crystal; symmetry; theory; remark; highest spin moment of any atom [Bohr magnetons]
orthorhombic PtNiF4; Cmmm; DFT (LDA); doubtful; 1.337